Formula & System & Theory & Remark & Result \\
\hline
film of HfO$_{2}$ on SiO$_{2}$-covered Si(110) & O atom (bonded to 2 Si at 1.60 to 1.61 Å with an angle of 141°; 2.6 Å into the amorphous SiO2 from the SiO2/HfO2 interface nearest the channel's lower face) in a stack & HSE06 & one small model of the interface & ground-state O partial charge from intrinsic atomic orbitals -0.94 e \\
monoclinic (P21/c) ZrO2 with Ge on 12.5% of the cation sites, with the dopants filling adjacent cation planes in turn, normal to the polar phase's a axis & stress-free, Zr28Ge4O64 cell & r²SCAN+rVV10 & - & mean Ge charge state from Bader partitioning, positive for electron loss 2.51 e; mean Zr charge state from Bader partitioning, positive for electron loss 2.68 e; mean O charge state from Bader partitioning, positive for electron loss -1.33 e \\